Fe2BaS3 (Pmc21, No. 26) by r2SCAN → heat of formation -1.24 eV/atom
Cs2MgGeTe4 (C2) by r2SCAN+rVV10 → heat of formation -0.88 eV/atom